zinc-blende GaAs [F-43m], Mn on Ga's site, charge -1, spin 5/2, about Td symmetry, nucleus: As with 4 Ga at 2.44 to 2.45 Å, 6.2 Å from the atom with the most spin, mean of 12 alike by r²SCAN on HSE06 geometries -> CQ(⁷⁵As) -9.83 MHz, Voronoi atomic spin population ρ 0.008 electrons